Relaxed structures from a DFT study of the reaction O-Fe(C5H5)* + O3 → O-Fe(C5H5O3)* (oxidant's insertion; following O-H* + FeCp2 → O-Fe(C5H5)* + CpH; the grafted Fe is bonded to one O and one OH of the surface) on α-cristobalite SiO2(101) with 4.9 single silanols per nm²

They can include metastable forms and reference structures, such as a clean host or a free molecule. Learned potentials proposed many of the starting structures, and made any amorphous part.

A slab (C5FeH20O67Si32), relaxed in r2SCAN+rVV10 with the first 40 atoms held:
125
Lattice="12.8567 0 0 -2.0524 12.6918 0 0 0 27.5" pbc="T T F"
H 7.08 2.814 6
H 3.353 5.987 6
H -0.375 9.16 6
H 8.755 12.333 6
H 1.73 0.184 6.474
H 10.859 3.357 6.474
H 7.132 6.53 6.474
H 3.405 9.703 6.474
O 5.86 1.102 7.332
O 2.133 4.275 7.332
O 11.262 7.448 7.332
O 7.535 10.621 7.332
Si 6.589 2.542 7.355
Si 2.862 5.715 7.355
Si -0.866 8.888 7.355
Si 8.264 12.061 7.355
Si 2.254 0.295 7.843
O 9.267 0.518 7.773
Si 11.383 3.467 7.843
O 5.539 3.691 7.773
Si 7.656 6.64 7.843
O 1.812 6.864 7.773
Si 3.929 9.813 7.843
O 10.941 10.037 7.773
O 0 2.816 7.898
O 9.129 5.989 7.898
O 5.402 9.162 7.898
O 1.675 12.335 7.898
Si 5.232 0.017 8.345
O 2.383 1.84 8.29
Si 1.505 3.19 8.345
O 11.512 5.013 8.29
Si 10.634 6.363 8.345
O 7.785 8.186 8.29
Si 6.907 9.536 8.345
O 4.058 11.358 8.29
O 7.806 2.577 8.414
O 4.078 5.75 8.414
O 0.351 8.923 8.414
O 9.481 12.096 8.414
Si 9.104 1.719 8.853
O 10.406 2.675 8.864
Si 5.377 4.889 8.854
O 6.678 5.848 8.864
Si 1.652 8.068 8.856
O 2.956 9.02 8.862
Si 10.782 11.237 8.853
O -0.778 12.198 8.861
O 5.273 0.694 9.799
O 1.511 3.82 9.834
O 10.642 7.001 9.826
O 6.901 10.18 9.827
O 5.183 4.297 10.344
O 10.6 10.651 10.347
O 8.917 1.141 10.354
O 1.476 7.516 10.365
O 1.697 11.718 11.116
Si 4.529 0.438 11.2
O -0.009 2.234 11.279
Si 0.836 3.618 11.283
O 9.157 5.375 11.258
Si 9.958 6.783 11.266
O 5.463 8.529 11.276
Si 6.239 9.948 11.276
O 3.518 1.657 11.499
O -0.127 4.873 11.61
O 8.954 8.009 11.588
O 5.209 11.152 11.62
Si 9.374 1.372 11.891
Si 5.629 4.508 11.888
Si 1.924 7.78 11.903
Si 11.077 10.896 11.878
O 10.831 0.756 12.185
O 9.484 2.94 12.249
O 7.108 3.922 12.157
O 5.73 6.079 12.237
O 3.38 7.153 12.206
O -0.309 10.311 12.158
O -1.689 12.474 12.204
O 5.694 0.48 12.332
O 2.051 9.346 12.255
Si 12.383 1.146 12.395
O 1.988 3.592 12.422
Si 8.651 4.317 12.387
O 11.113 6.808 12.398
Si 4.945 7.475 12.403
O 7.41 10 12.393
Si 1.242 10.756 12.367
Si 3.311 2.704 12.721
Si 8.736 9.134 12.736
Si 4.953 12.332 12.69
O 8.299 0.591 12.833
O 4.577 3.711 12.825
Si -0.394 5.99 12.754
O 10.012 10.122 12.829
O 0.849 7.02 12.851
O 1.62 11.548 13.699
O -0.223 1.76 13.879
O 8.887 4.979 13.856
O 5.227 8.105 13.876
H 3.286 0.929 14.075
O 3.02 1.865 14.083
H 0.692 1.731 14.19
H 9.79 4.931 14.197
O -0.744 5.289 14.181
H 6.146 8.083 14.176
O 8.376 8.42 14.158
O 4.575 11.648 14.166
H 8.809 7.587 14.369
H -0.21 4.548 14.477
H 5.294 11.174 14.598
Fe 2.811 10.866 15
H 2.993 7.993 15.191
H 0.609 9.206 15.5
C 2.792 8.856 15.803
C 1.545 9.529 15.931
C 3.78 9.66 16.433
H 4.835 9.434 16.464
C 1.744 10.693 16.731
C 3.135 10.775 17.039
H 0.984 11.403 17.019
O 2.523 7.107 17.513
H 3.615 11.552 17.616
O 2.99 7.634 18.597
O 4.267 7.734 18.666

A slab (C5FeH20O67Si32, net moment 2 μB), relaxed in r2SCAN+rVV10 with the first 40 atoms held:
125
Lattice="12.8567 0 0 -2.0524 12.6918 0 0 0 27.5" pbc="T T F"
H 7.08 2.814 6
H 3.353 5.987 6
H -0.375 9.16 6
H 8.755 12.333 6
H 1.73 0.184 6.474
H 10.859 3.357 6.474
H 7.132 6.53 6.474
H 3.405 9.703 6.474
O 5.86 1.102 7.332
O 2.133 4.275 7.332
O 11.262 7.448 7.332
O 7.535 10.621 7.332
Si 6.589 2.542 7.355
Si 2.862 5.715 7.355
Si -0.866 8.888 7.355
Si 8.264 12.061 7.355
Si 2.254 0.295 7.843
O 9.267 0.518 7.773
Si 11.383 3.467 7.843
O 5.539 3.691 7.773
Si 7.656 6.64 7.843
O 1.812 6.864 7.773
Si 3.929 9.813 7.843
O 10.941 10.037 7.773
O 0 2.816 7.898
O 9.129 5.989 7.898
O 5.402 9.162 7.898
O 1.675 12.335 7.898
Si 5.232 0.017 8.345
O 2.383 1.84 8.29
Si 1.505 3.19 8.345
O 11.512 5.013 8.29
Si 10.634 6.363 8.345
O 7.785 8.186 8.29
Si 6.907 9.536 8.345
O 4.058 11.358 8.29
O 7.806 2.577 8.414
O 4.078 5.75 8.414
O 0.351 8.923 8.414
O 9.481 12.096 8.414
Si 9.104 1.719 8.852
O 10.406 2.675 8.864
Si 5.377 4.889 8.854
O 6.678 5.848 8.864
Si 1.653 8.068 8.854
O 2.955 9.021 8.861
Si 10.781 11.237 8.851
O -0.778 12.197 8.861
O 5.276 0.693 9.801
O 1.503 3.819 9.835
O 10.642 7.001 9.826
O 6.908 10.183 9.825
O 5.182 4.298 10.345
O 10.596 10.645 10.343
O 8.915 1.139 10.353
O 1.483 7.513 10.364
O 1.689 11.728 11.116
Si 4.531 0.442 11.202
O -0.007 2.24 11.296
Si 0.836 3.624 11.291
O 9.163 5.371 11.262
Si 9.96 6.781 11.268
O 5.469 8.526 11.265
Si 6.244 9.945 11.271
O 3.528 1.665 11.504
O -0.122 4.882 11.625
O 8.955 8.006 11.59
O 5.211 11.147 11.614
Si 9.377 1.366 11.889
Si 5.635 4.509 11.886
Si 1.934 7.786 11.898
Si 11.075 10.892 11.873
O 7.112 3.918 12.149
O -0.311 10.301 12.149
O 10.832 0.745 12.176
O 9.487 2.933 12.249
O 5.739 6.08 12.236
O 3.39 7.161 12.209
O 2.06 9.355 12.239
O -1.684 12.47 12.192
O 5.692 0.468 12.34
Si 12.383 1.139 12.399
O 1.996 3.602 12.422
Si 8.656 4.31 12.388
O 11.115 6.811 12.399
Si 4.956 7.477 12.4
O 7.411 9.997 12.392
Si 1.236 10.754 12.354
Si 3.317 2.713 12.725
Si 8.738 9.132 12.736
Si 4.957 12.323 12.687
O 8.299 0.584 12.831
O 4.584 3.718 12.829
Si -0.387 6.006 12.763
O 10.013 10.121 12.828
O 0.858 7.035 12.851
O 1.596 11.548 13.695
O -0.239 1.727 13.893
O 8.884 4.968 13.859
O 5.253 8.116 13.866
H 3.283 0.942 14.085
O 3.022 1.878 14.088
H 0.676 1.73 14.205
H 9.777 4.902 14.219
O -0.734 5.334 14.202
H 6.173 8.077 14.163
O 8.374 8.425 14.159
O 4.587 11.621 14.159
H 8.831 7.611 14.395
H 5.291 11.081 14.54
H -0.11 4.726 14.605
Fe 2.804 10.898 14.962
H 2.983 7.956 15.134
H 0.617 9.21 15.374
C 2.772 8.807 15.758
C 1.545 9.515 15.834
H 4.806 9.402 16.415
C 3.749 9.623 16.385
C 1.727 10.673 16.662
C 3.109 10.734 17.005
H 0.957 11.364 16.968
O 2.296 7.258 17.403
H 3.583 11.48 17.624
O 2.805 7.8 18.483
O 4.095 7.814 18.527

A slab (C5FeH20O67Si32, net moment 2 μB), relaxed in r2SCAN+rVV10 with the first 40 atoms held:
125
Lattice="12.8567 0 0 -2.0524 12.6918 0 0 0 27.5" pbc="T T F"
H 7.08 2.814 6
H 3.353 5.987 6
H -0.375 9.16 6
H 8.755 12.333 6
H 1.73 0.184 6.474
H 10.859 3.357 6.474
H 7.132 6.53 6.474
H 3.405 9.703 6.474
O 5.86 1.102 7.332
O 2.133 4.275 7.332
O 11.262 7.448 7.332
O 7.535 10.621 7.332
Si 6.589 2.542 7.355
Si 2.862 5.715 7.355
Si -0.866 8.888 7.355
Si 8.264 12.061 7.355
Si 2.254 0.295 7.843
O 9.267 0.518 7.773
Si 11.383 3.467 7.843
O 5.539 3.691 7.773
Si 7.656 6.64 7.843
O 1.812 6.864 7.773
Si 3.929 9.813 7.843
O 10.941 10.037 7.773
O 0 2.816 7.898
O 9.129 5.989 7.898
O 5.402 9.162 7.898
O 1.675 12.335 7.898
Si 5.232 0.017 8.345
O 2.383 1.84 8.29
Si 1.505 3.19 8.345
O 11.512 5.013 8.29
Si 10.634 6.363 8.345
O 7.785 8.186 8.29
Si 6.907 9.536 8.345
O 4.058 11.358 8.29
O 7.806 2.577 8.414
O 4.078 5.75 8.414
O 0.351 8.923 8.414
O 9.481 12.096 8.414
Si 9.104 1.718 8.855
O 10.406 2.673 8.865
Si 5.378 4.893 8.858
O 6.681 5.847 8.864
Si 1.65 8.068 8.856
O 2.957 9.017 8.862
Si 10.781 11.237 8.855
O -0.777 12.197 8.862
O 5.26 0.675 9.811
O 1.513 3.821 9.831
O 10.637 6.994 9.829
O 6.944 10.18 9.819
O 8.903 1.141 10.357
O 5.183 4.35 10.37
O 1.452 7.525 10.365
O 10.597 10.66 10.352
Si 4.54 0.416 11.226
O 5.482 8.494 11.212
Si 6.256 9.916 11.243
O 1.718 11.691 11.174
O 0.007 2.199 11.253
Si 0.828 3.597 11.271
O 9.178 5.341 11.266
Si 9.961 6.761 11.271
O 3.537 1.638 11.541
O 5.209 11.114 11.545
O -0.159 4.832 11.598
O 8.946 7.975 11.6
Si 9.356 1.343 11.9
Si 5.62 4.543 11.92
Si 1.904 7.76 11.906
Si 11.068 10.884 11.889
O 10.826 0.748 12.168
O 7.096 3.951 12.181
O 3.377 7.144 12.153
O -0.319 10.295 12.16
O -1.701 12.458 12.243
O 5.719 0.452 12.349
O 9.441 2.904 12.289
O 5.719 6.105 12.337
O 2.034 9.315 12.301
Si 12.376 1.137 12.387
O 1.98 3.587 12.409
Si 8.649 4.307 12.407
O 11.12 6.794 12.399
Si 4.923 7.506 12.38
O 7.396 9.966 12.387
Si 1.229 10.725 12.412
Si 3.306 2.714 12.733
Si 8.727 9.108 12.742
Si 4.963 12.251 12.658
O 8.3 0.517 12.831
O 4.564 3.729 12.838
Si -0.403 5.948 12.75
O 0.854 6.959 12.844
O 9.998 10.1 12.825
O 5.157 8.285 13.805
O 1.534 11.515 13.759
O -0.247 1.802 13.855
O 8.897 4.981 13.868
H 3.249 0.972 14.128
O 3 1.911 14.114
H 4.851 10.493 14.082
O 4.559 11.421 14.051
H 0.657 1.757 14.193
H 9.805 4.944 14.199
O -0.756 5.226 14.166
H 6.052 8.209 14.168
O 8.358 8.404 14.164
H -0.32 4.394 14.377
H 8.78 7.566 14.38
Fe 2.813 11.617 15.107
H 0.532 12.624 16.384
H 4.732 1.532 16.503
C 1.543 12.31 16.593
C 4.722 0.474 16.705
C 1.961 10.958 16.83
H 1.317 10.094 16.884
C 3.801 12.327 16.855
H 4.827 12.663 16.863
C 3.373 10.976 17.005
H 4.005 10.126 17.211
O 4.538 1.102 18.982
O 2.541 0.222 19.141
O 3.783 0.165 19.482

A slab (C5FeH20O67Si32, net moment 6 μB), relaxed in r2SCAN+rVV10 with the first 40 atoms held:
125
Lattice="12.8567 0 0 -2.0524 12.6918 0 0 0 27.5" pbc="T T F"
H 7.08 2.814 6
H 3.353 5.987 6
H -0.375 9.16 6
H 8.755 12.333 6
H 1.73 0.184 6.474
H 10.859 3.357 6.474
H 7.132 6.53 6.474
H 3.405 9.703 6.474
O 5.86 1.102 7.332
O 2.133 4.275 7.332
O 11.262 7.448 7.332
O 7.535 10.621 7.332
Si 6.589 2.542 7.355
Si 2.862 5.715 7.355
Si -0.866 8.888 7.355
Si 8.264 12.061 7.355
Si 2.254 0.294 7.843
O 9.266 0.518 7.774
Si 11.383 3.467 7.843
O 5.539 3.691 7.774
Si 7.656 6.64 7.843
O 1.812 6.864 7.774
Si 3.929 9.813 7.843
O 10.942 10.037 7.774
O 0 2.816 7.898
O 9.129 5.989 7.898
O 5.402 9.162 7.898
O 1.675 12.335 7.898
Si 5.232 0.017 8.345
O 2.383 1.84 8.29
Si 1.505 3.19 8.345
O 11.512 5.013 8.29
Si 10.634 6.363 8.345
O 7.785 8.186 8.29
Si 6.907 9.536 8.345
O 4.058 11.358 8.29
O 7.806 2.577 8.414
O 4.078 5.75 8.414
O 0.351 8.923 8.414
O 9.48 12.096 8.414
Si 9.103 1.72 8.849
O 10.409 2.672 8.865
Si 5.379 4.894 8.852
O 6.681 5.848 8.864
Si 1.651 8.068 8.858
O 2.956 9.018 8.863
Si 10.774 11.237 8.852
O -0.776 12.189 8.865
O 5.303 0.633 9.835
O 1.514 3.784 9.848
O 10.666 7 9.825
O 6.932 10.18 9.821
O 8.882 1.153 10.342
O 10.522 10.669 10.341
O 5.192 4.33 10.353
O 1.465 7.528 10.372
O 9.231 5.29 11.21
O 5.495 8.486 11.221
O 1.735 11.656 11.175
Si 4.596 0.363 11.256
O 0.051 2.157 11.34
Si 0.88 3.549 11.312
Si 9.997 6.717 11.259
Si 6.267 9.91 11.259
O 3.603 1.597 11.564
O 8.957 7.902 11.605
O 5.236 11.103 11.607
O -0.107 4.783 11.652
Si 9.376 1.328 11.87
Si 5.673 4.524 11.887
Si 1.933 7.749 11.91
Si 11.032 10.828 11.869
O -0.35 10.198 11.996
O 10.832 0.669 12.06
O 7.151 3.917 12.117
O 3.404 7.13 12.15
O 9.527 2.887 12.284
O 5.769 6.085 12.295
O 2.03 9.304 12.329
Si 1.158 10.672 12.343
O -1.712 12.379 12.309
Si 12.362 1.065 12.414
O 2.053 3.53 12.427
Si 8.7 4.272 12.36
O 11.145 6.717 12.395
Si 4.957 7.477 12.378
O 7.431 9.919 12.381
O 5.702 0.328 12.451
Si 8.734 9.034 12.744
O 8.299 0.581 12.816
Si 3.397 2.68 12.754
O 4.641 3.716 12.827
Si -0.355 5.923 12.777
O 10.017 10.011 12.833
Si 5.029 12.212 12.77
O 0.891 6.946 12.855
O 1.251 11.444 13.742
O 8.913 4.981 13.817
O 5.182 8.198 13.827
O 12.555 1.607 13.93
H -0.376 2.546 14.127
O 3.226 1.914 14.163
H 9.802 4.921 14.19
O -0.662 5.219 14.211
H 6.093 8.195 14.154
O 8.371 8.309 14.158
H 4.847 10.534 14.218
O 4.888 11.498 14.22
H 8.689 7.406 14.277
Fe 3.609 0.192 14.812
H 0.04 5.21 14.878
H 2.088 2.719 15.094
O 1.465 3.318 15.6
O 2.381 4.51 15.723
O 1.717 5.562 15.804
H 6.161 0.43 16.347
H 2.912 10.723 16.301
C 2.436 11.659 16.548
C 5.117 0.246 16.554
H 0.313 11.077 16.844
C 1.068 11.848 16.826
C 4.135 1.216 16.882
H 4.291 2.283 16.924
C 2.899 0.553 17.023
H 1.947 1.023 17.222

A slab (C5FeH20O64Si32), relaxed in r2SCAN+rVV10 with the first 40 atoms held:
122
Lattice="12.8567 0 0 -2.0524 12.6918 0 0 0 27.5" pbc="T T F"
H 7.08 2.814 6
H 3.353 5.987 6
H -0.375 9.16 6
H 8.755 12.333 6
H 1.73 0.184 6.474
H 10.859 3.357 6.474
H 7.132 6.53 6.474
H 3.405 9.703 6.474
O 5.86 1.102 7.332
O 2.133 4.275 7.332
O 11.262 7.448 7.332
O 7.535 10.621 7.332
Si 6.589 2.542 7.355
Si 2.862 5.715 7.355
Si -0.866 8.888 7.355
Si 8.264 12.061 7.355
Si 2.254 0.295 7.843
O 9.267 0.518 7.773
Si 11.383 3.467 7.843
O 5.539 3.691 7.773
Si 7.656 6.64 7.843
O 1.812 6.864 7.773
Si 3.929 9.813 7.843
O 10.941 10.037 7.773
O 0 2.816 7.898
O 9.129 5.989 7.898
O 5.402 9.162 7.898
O 1.675 12.335 7.898
Si 5.232 0.017 8.345
O 2.383 1.84 8.29
Si 1.505 3.19 8.345
O 11.512 5.013 8.29
Si 10.634 6.363 8.345
O 7.785 8.186 8.29
Si 6.907 9.536 8.345
O 4.058 11.358 8.29
O 7.806 2.577 8.414
O 4.078 5.75 8.414
O 0.351 8.923 8.414
O 9.481 12.096 8.414
Si 9.104 1.718 8.856
O 10.406 2.674 8.865
Si 5.377 4.893 8.857
O 6.681 5.846 8.864
Si 1.65 8.068 8.857
O 2.957 9.016 8.862
Si 10.782 11.237 8.856
O -0.777 12.198 8.861
O 5.255 0.678 9.81
O 1.516 3.825 9.828
O 10.64 6.993 9.829
O 6.943 10.178 9.82
O 8.906 1.145 10.359
O 5.182 4.349 10.369
O 1.449 7.524 10.365
O 10.6 10.664 10.354
Si 4.54 0.42 11.229
O 0.006 2.199 11.243
O 5.472 8.502 11.216
Si 6.251 9.923 11.244
O 1.719 11.695 11.184
Si 0.824 3.599 11.262
O 9.169 5.344 11.261
Si 9.958 6.762 11.268
O 3.534 1.643 11.543
O 5.211 11.125 11.543
O -0.168 4.831 11.584
O 8.945 7.978 11.592
Si 9.349 1.348 11.906
Si 5.613 4.547 11.92
Si 1.896 7.765 11.908
Si 11.071 10.887 11.893
O 10.823 0.763 12.182
O 7.088 3.957 12.191
O 3.368 7.144 12.157
O -0.317 10.305 12.17
O -1.709 12.462 12.249
O 5.723 0.467 12.345
O 9.433 2.912 12.294
O 5.712 6.109 12.331
O 2.026 9.316 12.304
Si 12.375 1.145 12.384
O 1.972 3.594 12.404
Si 8.641 4.314 12.405
O 11.112 6.788 12.402
Si 4.914 7.509 12.38
O 7.393 9.966 12.388
Si 1.234 10.736 12.433
Si 3.298 2.72 12.729
Si -0.408 5.941 12.742
Si 8.726 9.109 12.737
Si 4.957 12.254 12.666
O 8.297 0.522 12.835
O 4.556 3.736 12.84
O 0.845 6.956 12.842
O 9.995 10.103 12.824
O -0.229 1.826 13.846
O 5.15 8.277 13.811
O 1.542 11.507 13.781
O 8.896 4.997 13.864
H 3.247 0.992 14.149
O 2.974 1.925 14.113
H 4.815 10.499 14.082
O 4.55 11.433 14.052
H 0.687 1.788 14.155
H 9.811 4.972 14.177
O -0.748 5.196 14.152
H 6.054 8.224 14.155
O 8.368 8.39 14.156
H -0.377 4.318 14.292
H 8.745 7.518 14.32
Fe 2.795 11.712 15.184
H 4.712 1.628 16.383
H 2.57 0.006 16.512
C 4.728 0.576 16.624
C 1.542 12.41 16.695
H 6.901 0.136 16.822
C 3.827 12.479 16.868
C 1.998 11.091 16.99
H 1.378 10.213 17.088
C 3.417 11.134 17.096
H 4.067 10.297 17.302

A slab (C5FeH20O64Si32, net moment 4 μB), relaxed in r2SCAN+rVV10 with the first 40 atoms held:
122
Lattice="12.8567 0 0 -2.0524 12.6918 0 0 0 27.5" pbc="T T F"
H 7.08 2.814 6
H 3.353 5.987 6
H -0.375 9.16 6
H 8.755 12.333 6
H 1.73 0.184 6.474
H 10.859 3.357 6.474
H 7.132 6.53 6.474
H 3.405 9.703 6.474
O 5.86 1.102 7.332
O 2.133 4.275 7.332
O 11.262 7.448 7.332
O 7.535 10.621 7.332
Si 6.589 2.542 7.355
Si 2.862 5.715 7.355
Si -0.866 8.888 7.355
Si 8.264 12.061 7.355
Si 2.254 0.295 7.843
O 9.267 0.518 7.773
Si 11.383 3.467 7.843
O 5.539 3.691 7.773
Si 7.656 6.64 7.843
O 1.812 6.864 7.773
Si 3.929 9.813 7.843
O 10.941 10.037 7.773
O 0 2.816 7.898
O 9.129 5.989 7.898
O 5.402 9.162 7.898
O 1.675 12.335 7.898
Si 5.232 0.017 8.345
O 2.383 1.84 8.29
Si 1.505 3.19 8.345
O 11.512 5.013 8.29
Si 10.634 6.363 8.345
O 7.785 8.186 8.29
Si 6.907 9.536 8.345
O 4.058 11.358 8.29
O 7.806 2.577 8.414
O 4.078 5.75 8.414
O 0.351 8.923 8.414
O 9.481 12.096 8.414
Si 9.106 1.719 8.853
O 10.407 2.676 8.865
Si 5.378 4.894 8.855
O 6.681 5.848 8.863
Si 1.65 8.065 8.854
O 2.954 9.019 8.862
Si 10.78 11.236 8.854
O -0.777 12.195 8.862
O 5.231 0.653 9.832
O 1.516 3.837 9.819
O 10.648 7.004 9.824
O 6.946 10.183 9.818
O 1.457 7.48 10.347
O 10.581 10.657 10.348
O 8.922 1.146 10.356
O 5.195 4.342 10.364
O 0.055 2.184 11.245
O 9.184 5.354 11.249
O 5.455 8.524 11.206
Si 6.253 9.931 11.242
Si 4.547 0.424 11.276
Si 0.833 3.605 11.256
Si 9.97 6.772 11.263
O 1.701 11.714 11.266
O 5.229 11.146 11.548
O 3.571 1.662 11.629
O -0.187 4.814 11.581
O 8.951 7.982 11.59
Si 9.389 1.363 11.893
Si 5.652 4.565 11.904
Si 1.915 7.722 11.884
Si 11.065 10.867 11.884
O 3.39 7.111 12.142
O -0.334 10.243 12.129
O 10.858 0.766 12.167
O 7.119 3.954 12.174
O 2.037 9.283 12.237
O -1.681 12.439 12.24
O 9.48 2.927 12.271
O 5.768 6.132 12.287
O 5.736 0.44 12.394
Si 12.415 1.13 12.382
O 1.994 3.644 12.381
Si 8.671 4.318 12.393
O 11.125 6.797 12.396
Si 4.929 7.508 12.365
O 7.391 9.959 12.39
Si 1.206 10.667 12.432
Si -0.406 5.933 12.736
Si 8.723 9.104 12.74
Si 5.01 12.264 12.687
O 8.329 0.558 12.828
Si 3.317 2.797 12.759
O 4.593 3.788 12.848
O 0.865 6.925 12.828
O 9.988 10.103 12.829
O -0.189 1.802 13.845
O 5.161 8.255 13.804
O 8.921 4.996 13.854
O 1.472 11.307 13.856
O -0.759 5.202 14.15
H 4.898 10.535 14.14
O 4.678 11.48 14.105
H 0.726 1.769 14.161
O 2.93 2.137 14.193
H 9.836 4.969 14.17
H 6.062 8.193 14.153
O 8.364 8.381 14.155
H -0.348 4.349 14.327
H 8.756 7.518 14.329
H 3.505 1.457 14.578
Fe 2.702 11.897 15.097
H 4.827 1.966 16.289
H 6.94 0.332 16.613
C 4.785 0.921 16.559
C 5.906 0.066 16.768
H 2.6 0.545 16.832
C 3.616 0.186 16.903
C 3.371 11.495 17.206
C 1.957 11.579 17.291
H 3.972 10.635 17.46
H 1.293 10.772 17.559

A slab (C5FeH20O64Si32), relaxed in r2SCAN+rVV10 with the first 40 atoms held:
122
Lattice="12.8567 0 0 -2.0524 12.6918 0 0 0 27.5" pbc="T T F"
H 7.08 2.814 6
H 3.353 5.987 6
H -0.375 9.16 6
H 8.755 12.333 6
H 1.73 0.184 6.474
H 10.859 3.357 6.474
H 7.132 6.53 6.474
H 3.405 9.703 6.474
O 5.86 1.102 7.332
O 2.133 4.275 7.332
O 11.262 7.448 7.332
O 7.535 10.621 7.332
Si 6.589 2.542 7.355
Si 2.862 5.715 7.355
Si -0.866 8.888 7.355
Si 8.264 12.061 7.355
Si 2.254 0.294 7.843
O 9.266 0.518 7.774
Si 11.383 3.467 7.843
O 5.539 3.691 7.774
Si 7.656 6.64 7.843
O 1.812 6.864 7.774
Si 3.929 9.813 7.843
O 10.942 10.037 7.774
O 0 2.816 7.898
O 9.129 5.989 7.898
O 5.402 9.162 7.898
O 1.675 12.335 7.898
Si 5.232 0.017 8.345
O 2.383 1.84 8.29
Si 1.505 3.19 8.345
O 11.512 5.013 8.29
Si 10.634 6.363 8.345
O 7.785 8.186 8.29
Si 6.907 9.536 8.345
O 4.058 11.358 8.29
O 7.806 2.577 8.414
O 4.078 5.75 8.414
O 0.351 8.923 8.414
O 9.48 12.096 8.414
Si 9.105 1.719 8.853
O 10.406 2.675 8.865
Si 5.376 4.889 8.854
O 6.678 5.848 8.865
Si 1.652 8.068 8.859
O 2.957 9.019 8.862
Si 10.781 11.238 8.853
O -0.778 12.197 8.862
O 5.272 0.693 9.799
O 1.519 3.822 9.831
O 10.645 6.999 9.827
O 6.901 10.175 9.83
O 5.18 4.298 10.345
O 8.917 1.146 10.356
O 1.475 7.524 10.372
O 10.591 10.662 10.351
O 1.703 11.709 11.118
Si 4.527 0.433 11.2
O -0.012 2.229 11.258
Si 0.834 3.612 11.272
O 9.14 5.38 11.252
Si 9.954 6.782 11.263
O 5.451 8.535 11.287
Si 6.233 9.95 11.276
O 3.513 1.651 11.493
O -0.135 4.865 11.59
O 8.956 8.013 11.582
O 5.212 11.162 11.615
Si 9.366 1.381 11.895
Si 5.614 4.511 11.891
Si 1.908 7.786 11.917
Si 11.069 10.903 11.883
O 10.824 0.772 12.197
O 7.094 3.93 12.17
O 5.711 6.081 12.242
O 3.366 7.159 12.224
O -0.318 10.319 12.153
O -1.702 12.48 12.222
O 5.692 0.488 12.332
O 9.472 2.95 12.252
O 2.031 9.348 12.28
Si 12.378 1.158 12.39
O 1.976 3.581 12.42
Si 8.638 4.326 12.385
O 11.102 6.792 12.403
Si 4.93 7.481 12.414
O 7.404 9.997 12.396
Si 1.233 10.765 12.381
Si 3.302 2.694 12.717
Si -0.402 5.969 12.746
Si 8.733 9.133 12.732
Si 4.948 12.335 12.691
O 8.291 0.6 12.835
O 4.562 3.71 12.825
O 10.003 10.126 12.832
O 0.83 7.01 12.851
O 1.581 11.578 13.703
O -0.217 1.807 13.862
O 8.882 4.998 13.852
O 5.231 8.103 13.889
H 3.259 0.906 14.055
O 3.013 1.85 14.076
H 6.163 8.114 14.15
O 8.376 8.404 14.149
H 0.699 1.758 14.17
H 9.793 4.96 14.174
O -0.734 5.228 14.159
O 4.565 11.645 14.157
H -0.332 4.367 14.318
H 8.775 7.543 14.318
H 5.247 11.091 14.553
Fe 2.764 10.997 15.081
H 3.412 8.27 15.648
H 0.828 9.03 15.585
C 2.995 9.155 16.104
C 1.635 9.562 16.067
C 1.532 10.826 16.727
C 3.731 10.166 16.777
H 0.631 11.411 16.837
H 4.8 10.161 16.944
C 2.834 11.196 17.169
H 3.095 12.104 17.69
